Simulation summary

1. triclinic In$_2$AlGa$_2$As$_5$ (space group P1): TPSS (remark: doubtful: it includes the strain energy of another functional's geometry) energy of mixing from In2Ga3As5 and In2Al3As5 in the C2 structure 1.141 meV/atom